First-principles data

## Ga3Ge (I4/mmm)
r²SCAN results
Bader volume averaged over Ga sites: 17.7 Å³
Bader volume averaged over Ge sites: 20.2 Å³